Computed values

## CaLaAgCu intermetallic in F4̄3m, No. 216
r2SCAN meta-GGA results
resistivity at 300 K: 29.7 μΩ cm